| Compound | System | Method | Remark | Result |
|---|---|---|---|---|
| non-crystalline In–Ga–Zn oxide with [In]:[Ga]:[Zn] = 4:1:1 | In atom (bonded to 5 O at 2.05 to 2.26 Å), quenched, defect-free, sample ID 2 | r2SCAN | such values missed their lab check, which had only other elements; a learned potential made the glass | quadrupole coupling C_Q of ¹¹⁵In -356 MHz; field-gradient asymmetry η 0.66 |
| amorphous InGaZnO4 | In atom (bonded to 5 O; 3.46 Å from the defect) at an O vacancy holding one H (charge -1; as H on metal; the missing O was bonded to 1 In, 1 Ga and 1 Zn; nearest metals In at 1.6 Å, Ga at 1.7 Å, Zn at 2.5 Å, Zn at 2.7 Å and Ga at 3.7 Å) | LAK on r2SCAN geometries | such values missed their lab check, which had only other elements; a learned potential made the glass; metals trap two of the electrons, and in HSE06 such forms are almost never as stable as charge +1 | quadrupole coupling C_Q of ¹¹⁵In 190 MHz |
| amorphous InGaO_x (In/Ga = 3/1) | In atom (bonded to 6 O; 3.88 Å from the defect) at interstitial H (charge -1; as a hydroxyl; nearest metals In at 2.6 Å, In at 2.8 Å, In at 2.8 Å, In at 2.9 Å and Ga at 3.0 Å) | LAK on r2SCAN geometries | such values missed their lab check, which had only other elements; a learned potential made the glass; the structure isn't a minimum in HSE06; it may ionize in a larger cell; metals trap two of the electrons, and in HSE06 such forms are almost never as stable as charge +1; includes a lasting rearrangement of the glass; the sign means little, as η is near 1 | quadrupole coupling C_Q of ¹¹⁵In -112 MHz |
| non-crystalline In–Ga–Zn oxide with [In]:[Ga]:[Zn] = 2:1:1 | In atom (bonded to 5 O; 3.17 Å from the defect) at interstitial H (charge +1; as a hydroxyl; nearest metals Ga at 2.3 Å, Zn at 2.5 Å, In at 2.7 Å, Ga at 2.7 Å and Zn at 2.8 Å) | r2SCAN | such values missed their lab check, which had only other elements; a learned potential made the glass | quadrupole coupling C_Q of ¹¹⁵In 155 MHz; field-gradient asymmetry η 0.63 |
| amorphous In-Ga-Zn oxide (In:Ga:Zn = 3:1:2) | In atom (bonded to 5 O at 2.06 to 2.26 Å), defect-free, quenched sample 6 | LAK on r2SCAN geometries | such values missed their lab check, which had only other elements; a learned potential made the glass | quadrupole coupling C_Q of ¹¹⁵In -329 MHz |
| amorphous InZnO_x (In/Zn = 5/1) | In atom (bonded to 5 O and 1 H; to 5 O without the defect; 1.92 Å from the defect) at interstitial H (charge -1; as H on metal; nearest metals In at 1.9 Å, In at 1.9 Å, In at 2.1 Å, In at 3.0 Å and In at 3.2 Å) | LAK on r2SCAN geometries | such values missed their lab check, which had only other elements; a learned potential made the glass; usually not the lowest form at this charge | quadrupole coupling C_Q of ¹¹⁵In -107 MHz |
| amorphous In-Zn oxide (In:Zn = 1:1) | In atom (bonded to 5 O; 2.75 Å from the defect) at interstitial H (charge +1; as a hydroxyl; nearest metals Zn at 2.5 Å, Zn at 2.5 Å, In at 2.8 Å, In at 2.9 Å and In at 3.1 Å) | r2SCAN | such values missed their lab check, which had only other elements; a learned potential made the glass | quadrupole coupling C_Q of ¹¹⁵In -110 MHz; field-gradient asymmetry η 0.80 |
| non-crystalline In–Ga–Zn oxide with [In]:[Ga]:[Zn] = 5:1:3 | In atom (bonded to 5 O; 3.89 Å from the defect) at an O vacancy holding two H (charge +2; as one H on metal and a hydroxyl; the missing O was bonded to 2 In and 1 Zn; nearest metals In at 2.0 Å, In at 2.1 Å, Zn at 2.3 Å, In at 3.2 Å and Zn at 3.3 Å) | r2SCAN | such values missed their lab check, which had only other elements; a learned potential made the glass | quadrupole coupling C_Q of ¹¹⁵In 153 MHz; field-gradient asymmetry η 0.63 |
| non-crystalline In–Ga–Zn oxide with [In]:[Ga]:[Zn] = 3:1:1 | In atom (neighbours O at 2.08, 2.11, 2.21, 2.22 and 2.32 Å; nearest metal Zn at 3.19 Å; 2.2 Å from the defect) at an O vacancy (charge +2; the missing O was bonded to 3 In; nearest metals In at 2.2 Å, In at 2.2 Å, In at 2.7 Å, In at 3.4 Å and In at 3.6 Å) | HSE06 on r2SCAN geometries | such values missed their lab check, which had only other elements; a learned potential made the glass; includes a lasting rearrangement of the glass | quadrupole coupling C_Q of ¹¹⁵In -202 MHz; field-gradient asymmetry η 0.47 |
| non-crystalline In–Ga–Zn oxide with [In]:[Ga]:[Zn] = 4:2:3 | In atom (bonded to 5 O; 3.15 Å from the defect) at an O vacancy holding one H (charge +1; as H on metal; the missing O was bonded to 2 In and 1 Ga; nearest metals Ga at 1.6 Å, In at 2.1 Å, In at 2.9 Å, In at 3.1 Å and Ga at 3.2 Å) | r2SCAN | such values missed their lab check, which had only other elements; a learned potential made the glass | quadrupole coupling C_Q of ¹¹⁵In 200 MHz; field-gradient asymmetry η 0.14 |
| amorphous-phase In2O3 | In atom (bonded to 6 O; 3.30 Å from the defect) at an O vacancy (charge +2; the missing O was bonded to 4 In; nearest metals In at 2.5 Å, In at 2.6 Å, In at 2.6 Å, In at 2.8 Å and In at 3.3 Å) | HSE06 on r2SCAN geometries | such values missed their lab check, which had only other elements; a learned potential made the glass; the sign means little, as η is near 1 | quadrupole coupling C_Q of ¹¹⁵In -162 MHz |